surface reaction CCCHCC_ads → CCHCC_ads + C_ads at the Al/Ru-terminated (110) surface of RuAl by rev-vdW-DF2 (remark: not checked against measurements) -> reaction energy (each species adsorbed separately) -0.23 eV
CCCC(CF)O* → CCCC(C)O* + F* on Al/Cu-terminated η2-CuAl(001) (axes b < c < a) by optB88-vdW//rev-vdW-DF2 (remark: not checked against measurements; the surface itself rearranges) -> reaction energy (each species adsorbed separately) -2.15 eV
splitting of SiH4* into SiH3* and H* on Si-terminated RhSi(011) in the MnP structure type, indexed with b < a < c, precovered by 15.2 Si per square nanometre, cell cross-section 1.58 nm^2 by r²SCAN+rVV10//rev-vdW-DF2 (remark: not checked against measurements) -> reaction energy (each species adsorbed separately) -1.10 eV
surface reaction MoI2_ads + H_ads → MoI_ads + HI_ads on Si-terminated Mo5Si3(110) by rev-vdW-DF2 (remark: this method puts whole depositions too far uphill) -> reaction energy (each species adsorbed separately) 2.59 eV
Cl-covered monoclinic HfO2(-111), 9.2 Cl atoms/nm², ligand transfer Cl* + CF3COOH → CF3COO* + HCl, which hands CF3COO to a top Hf atom (originally bonded to 4 O and 3 Cl), 1.31 nm^2 surface supercell by r²SCAN+rVV10 (remark: not checked against measurements; a far lower form of the product probably exists; includes the strain of a crowded layer; the product has a lower form) -> reaction energy (from the separated reactants to the separated products) 0.07 eV, desorption energy of the gaseous product 0.29 eV
reaction Ir(C2H4)2(acac)* + O* → Ir(C2H4)2* + CH3C(O)2CHC(CH3)O* on Ir(100), acac: acetylacetonate by optB88-vdW//rev-vdW-DF2 (remark: this method puts whole depositions too far uphill; a bond is so stretched that an adsorbate may be little more than its pieces) -> reaction energy (each species adsorbed separately) -0.76 eV
hydrogenated amorphous carbon (a-C:H) with 36% H (modelled as C96H54), reaction C-C + HBr → C-Br + H-C of one molecule with one C-C bond, at one 1.55 Å bond picked for a low product, with the attacked C bonded to 1 H and 2 C, and the leaving C to 1 H and 3 C at angles of 103°, 114° and 117° to the bond by r²SCAN+rVV10 (remark: this method missed its lab check on reaction energies; the glass is a bond-switching model; the molecule splits at another bond first) -> reaction energy (from the free gas and the empty glass, negative if favourable) 0.03 eV
reaction Co(Me-amd)2* + H* → Co(Me-amd)* + HMe-amd* on Co(0001), HMe-amd: N,N'-dimethylacetamidine, Me-amd: N,N'-dimethylacetamidinate by optB88-vdW//rev-vdW-DF2 (remark: this method puts whole depositions too far uphill) -> reaction energy (each species adsorbed separately) 0.50 eV
β-Si3N4(0001) with 6.0 NH2 and 6.0 NH per nm², reaction N-H* + ScCp3 → N-Sc(C5H5)2* + CpH (first ligand exchange), 1.50 nm² cell by HSE06-D3(BJ)//r²SCAN+rVV10 with a ωB97M-V cluster correction (remark: not checked against measurements) -> reaction energy (from the separated reactants to the separated products) -0.04 eV, reaction energy (from the separated reactants to the adsorbed products, before desorption) -0.44 eV, desorption energy of the gaseous product 0.40 eV
HI* + O* → OH* + I* on Si-terminated HfSi(210) (axes b < c < a) by optB88-vdW//rev-vdW-DF2 (remark: not checked against measurements) -> reaction energy (each species adsorbed separately) -0.63 eV
the reaction CH3CH2I* → CH3CHI* + H* on Ru(0001) precovered with 11.8 F per nm², 1.02 nm² cell by r²SCAN+rVV10//rev-vdW-DF2 (remark: not checked against measurements) -> reaction energy (each species adsorbed separately) 1.49 eV
HCOOH* → HCO* + OH* on (CH3)3CN-precovered Mo(110) (1.7 (CH3)3CN/nm²), cell cross-section 1.75 nm^2 by r²SCAN+rVV10//rev-vdW-DF2 (remark: not checked against measurements) -> reaction energy (each species adsorbed separately) -1.67 eV
a-SiO2 surface, OH coverage 4.1 nm⁻², etch step (*O)3Si(OH) + HF(g) + NH3(g) → (*O)2SiF(OH) + *OH + NH3(g) (HF breaking the Si-O back bond, with NH3 as the proton's relay), one Si at the site coordinated before the step to O at 1.59, 1.61, 1.64 and 1.65 Å, 1.45 nm² simulation cell by ωB97M-V//r²SCAN+rVV10 with a CCSD(T) cluster correction (remark: not checked against measurements; one patch of a glass that a learned potential made; one site of one small amorphous model; the surface is metastable, as it has a lower form) -> reaction energy (from the separated reactants to the separated products) -1.28 eV, reaction energy (from the separated reactants to the adsorbed products, before desorption) -2.08 eV, desorption energy of the gaseous product 0.80 eV
SnO2 glass, reaction Sn-O + NH3 → Sn-NH2 + H-O of one molecule with one Sn-O bond, one bond chosen for a low-lying TS, d(Sn–O) = 2.01 Å, ∠Sn–O–Sn = 132° and 138° from this bond, 6 O on the attacked Sn, 3 Sn on the leaving O by r²SCAN+rVV10 (remark: this method missed its lab check on reaction energies; a learned potential made the glass; other bonds change too; the search is unsure in glasses with a metal; the attacked bond doesn't fully break) -> reaction energy (from the free gas and the empty glass, negative if favourable) -0.41 eV
MgSiO3 glass, reaction Mg-O + NH3 → Mg-NH2 + H-O of one molecule with one Mg-O bond, attack at Mg in 4-fold O coordination, breaking a typical 1.96 Å bond to O, which has 1 Si and 3 Mg nearest neighbors and bond angles of 90°, 95° and 156° with that bond by rev-vdW-DF2 on r²SCAN+rVV10 geometries (remark: the same calculation in r2SCAN+rVV10 missed its lab check on reaction energies; a learned potential made the glass; other bonds change too; the search is unsure in glasses with a metal; the attacked bond doesn't fully break) -> reaction energy (from the free gas and the empty glass, negative if favourable) 1.50 eV
H2(ads) → 2 H(ads) on Al-terminated Al3Ta(110), Al precoverage 17.2 nm⁻², cell cross-section 1.4 nm^2 by r²SCAN+rVV10//rev-vdW-DF2 (remark: not checked against measurements; a stray imaginary mode, so a lower structure may lie near) -> reaction energy (each species adsorbed separately) -0.13 eV
Ge(110) with one H bonded to every outermost Ge atom, etch step (*Ge)GeH3 + H(g) → *Ge• + GeH4(g) (H• breaking the last Ge-Ge back bond; once the site has reacted with 2 H2), 1.36 nm^2 surface supercell by rev-vdW-DF2//r²SCAN+rVV10 (remark: not checked against measurements) -> reaction energy (from the separated reactants to the separated products) -2.12 eV, reaction energy (from the separated reactants to the adsorbed products, before desorption) -2.35 eV, desorption energy of the gaseous product 0.23 eV
bare bixbyite Y2O3(111), ligand transfer O* + Hhfac → O-H* + hfac*, which hands hfac to a top Y atom (originally bonded to 5 O), 1.94 nm² cell by rev-vdW-DF2//r²SCAN+rVV10 (remark: not checked against measurements) -> reaction energy (from the separated reactants to the product) -2.99 eV, reaction energy (from the separated reactants to the product, in the surface's lowest form found) -3.17 eV
surface dissociation step SiCl2F2* + * → SiClF2* + Cl* on Co/Si-terminated CoSi2(110) by r²SCAN+rVV10//rev-vdW-DF2 (remark: not checked against measurements) -> reaction energy (each species adsorbed separately) -0.91 eV
surface reaction Ni(CO)4(ads) + O(ads) → Ni(CO)3(ads) + CO2(ads) on Ni(111) by optB88-vdW//rev-vdW-DF2 (remark: this method puts whole depositions too far uphill) -> reaction energy (each species adsorbed separately) 0.06 eV
elementary step BH2OC(CF3)(CHC(CF3)(O))* → BH2* + hfac* over Rh(100), hfac: hexafluoroacetylacetonate by RPBE//rev-vdW-DF2 (remark: not checked against measurements; a lower, chelated state may have been missed) -> reaction energy (each species adsorbed separately) -0.63 eV
amorphous LaAlO3, reaction La-O + CH3OH → La-OCH3 + H-O of one molecule with one La-O bond, mean over 3 typical bonds by PBE0-D3(BJ) on r²SCAN+rVV10 geometries (remark: the same calculation in r2SCAN+rVV10 missed its lab check on reaction energies; a learned potential made the glass; the search is unsure in glasses with a metal; many such bonds gave no path; at some sites the attacked bond doesn't fully break; at some sites it includes a lasting rearrangement of the glass) -> reaction energy (from the free gas and the empty glass, negative if favourable) 1.54 eV
bare Ta(110) surface, reaction Et* + H* → C2H6 (ligand's removal by adsorbed hydrogen; following C2H6 → Et* + H*), periodic surface cell, 1.23 nm² by RPBE//r²SCAN+rVV10 (remark: not checked against measurements) -> reaction energy (to the separated products) 0.53 eV, reaction energy (to the adsorbed products, before desorption) 0.72 eV, desorption energy of the gaseous product -0.19 eV
surface step SiCl2OH* → SiCl2* + OH* on molybdenum/silicon-terminated tetragonal MoSi2(110) by RPBE//rev-vdW-DF2 (remark: not checked against measurements) -> reaction energy (each species adsorbed separately) 0.30 eV